Simulation summary

amorphous HfO2 with 6.7 OH per nm², then modified (added HCl: 0.8 per nm²), recoil ejection of HfCl from the surface, kick along the outward normal to the group HfCl as a whole, which has 6 Hf-O bonds to the surface and whose Hf lies 3.26 Å below the highest atom, 1.19 nm² cell at 0 K, one trajectory after a recoil of 20.41 eV by r2SCAN molecular dynamics (remark: may be off, as the trajectory didn't conserve energy well; a learned potential made the glass) => ΔE$_{pot}$(t = 13.3 fs) 2.39 eV, ΔE$_{pot}$(t = 25.3 fs) 4.85 eV, ΔE$_{pot}$(t = 41.8 fs) 7.38 eV, ΔE$_{pot}$(t = 59.8 fs) 8.75 eV, ΔE$_{pot}$(t = 79.3 fs) 10.43 eV, ΔE$_{pot}$(t = 101.8 fs) 11.08 eV